First-principles data

Within PBE, Al2CS (R-3m) (remark: doubtful) is found to have an average DOS within approximately ±0.2 eV of the Fermi level of 0.038 states/eV per atom.

Within PBEsol, the (100) facet of Co2MoSi2V (Pmn2_1) (3.5 Å film) is found to have an average DOS within approximately ±0.2 eV of the Fermi level of 1.214 states/eV per atom.

The (111) surface of Au (Fm-3m) (4.7 Å film) was studied in rSCAN, where its average DOS within approximately ±0.2 eV of the Fermi level equals 0.272 states/eV per atom.

Within r2SCAN, the (100) surface of TiNbSi4 (Pmma) (7.1 Å film) is found to have an average DOS within approximately ±0.2 eV of the Fermi level of 0.419 states/eV per atom.

The (010) facet of Al2CoPt (Pmc2_1) (10.3 Å film) was studied in PBE, where its average DOS within approximately ±0.2 eV of the Fermi level equals 0.767 states/eV per atom.

GeNi2Si (P2_1/m) was studied in PBE, where its average DOS within approximately ±0.2 eV of the Fermi level equals 0.270 states/eV per atom.

Within rev-vdW-DF2, a sheet of Hf3S2Se2Te2 (C2/m) (2 layers) is found to have an average DOS within approximately ±0.2 eV of the Fermi level of 0.170 states/eV per atom.

The (001) facet of MnP-type GePt (9.1 Å film) was studied in r2SCAN, where its average DOS within approximately ±0.2 eV of the Fermi level equals 0.400 states/eV per atom.

CoZn (P6/mmm) was studied in PBE, where its average DOS within approximately ±0.2 eV of the Fermi level equals 0.674 states/eV per atom, its spin polarisation of the electronic states near the Fermi level equals -44.84 % and its max. atomic spin moment m_s equals 1.438 μB.

The (001) facet of CZn2 (P4_2/mnm) (6.6 Å film) was studied in PBEsol+D3(BJ), where its average DOS within approximately ±0.2 eV of the Fermi level equals 0.220 states/eV per atom.

The (10-10) facet of hcp Ti (5.1 Å film) was studied in PBEsol, where its average DOS within approximately ±0.2 eV of the Fermi level equals 2.124 states/eV per atom.

Within LDA, the (111) facet of L12 FeNi3 (6.0 Å film) is found to have an average DOS within approximately ±0.2 eV of the Fermi level of 1.053 states/eV per atom, a spin polarisation of the electronic states near the Fermi level of -54.55 % and a max. atomic spin moment m_s of 2.817 μB.

Within PBE, the (10-10) facet of O1-LiS2Ti (11.7 Å film) is found to have an average DOS within approximately ±0.2 eV of the Fermi level of 0.366 states/eV per atom.

Within vdW-DF-cx, Mo3TaW2 (Cmm2) is found to have an average DOS within approximately ±0.2 eV of the Fermi level of 0.472 states/eV per atom.

The (010) facet of Si4VW (Cmmm) (7.8 Å film) was studied in r2SCAN, where its average DOS within approximately ±0.2 eV of the Fermi level equals 0.603 states/eV per atom.

Within PBE+D3(BJ), a (001) film of AlCu (about 13 Å thick (on the ordered crystal's own axes), with Au for the outermost Cu) is found to have an average DOS within approximately ±0.2 eV of the Fermi level of 0.296 states/eV per atom.

Within LDA, the (001) facet of GeNiPdSi (P2_1/m) (6.0 Å film) is found to have an average DOS within approximately ±0.2 eV of the Fermi level of 0.530 states/eV per atom.

Within LDA, the (001) facet of Al (14.1 Å film) is found to have an average DOS within approximately ±0.2 eV of the Fermi level of 0.447 states/eV per atom.

Within PBEsol, the (010) surface of LaAu (Cmcm) (17.0 Å film) is found to have an average DOS within approximately ±0.2 eV of the Fermi level of 0.928 states/eV per atom.

Within PBEsol, α-Zr (P6_3/mmc) is found to have an average DOS within approximately ±0.2 eV of the Fermi level of 1.014 states/eV per atom and an average v_F of 2.935 10⁵ m/s.

The (100) facet of CN2NbW2 (C2) (6.1 Å film) was studied in r2SCAN, where its average DOS within approximately ±0.2 eV of the Fermi level equals 0.436 states/eV per atom.

WC-type NNb was studied in PBE, where its average DOS within approximately ±0.2 eV of the Fermi level equals 0.122 states/eV per atom.

Within PBE+D3(BJ), a sheet of ZrTe2 (P-3m1) (4 layers) is found to have an average DOS within approximately ±0.2 eV of the Fermi level of 0.335 states/eV per atom.

The (110) surface of rock-salt TiN (Fm-3m) (5.9 Å film) was studied in PBEsol, where its average DOS within approximately ±0.2 eV of the Fermi level equals 0.486 states/eV per atom.